DFT results

fluorinated wurtzite ZnO(10-10), with 11.9 F per nm², surface Zn atom (bonded to 2 O and 2 F, and to F of the adsorbate; 2.7 Å below the adsorbate-free surface's top heavy atom) beside reacted ClF3 (split into ClF2 (on O and Zn) and F (on Zn)), coverage 0.75 per nm² | r2SCAN ΔSCF on r2SCAN+rVV10 geometries (remark: its lab check passed, but had no case like this; the surface is metastable, as it has a lower form; its calibration, in a metal, may not carry over; other products may be lower) | core-level Zn 2p3/2 binding energy (from the vacuum level of the adsorbate-free surface, calibrated to one measured line): 1028.87 eV